Calculated properties

Compound  System  Theory  Remark  Binding energy (positive if bound) relative to 3 separate atoms of interstitial H 4.3 Å into the β-Ga2O3 (Fermi level at the VBM of β-Ga2O3) [eV]
Ga vacancy with added 3 H near the interface of amorphous Al2O3 on β-Ga2O3(-201)  2.3 Å into β-Ga2O3 from interface 1  r²SCAN  one site in one model; includes a wider rearrangement of the stack; not checked against measurements  1.48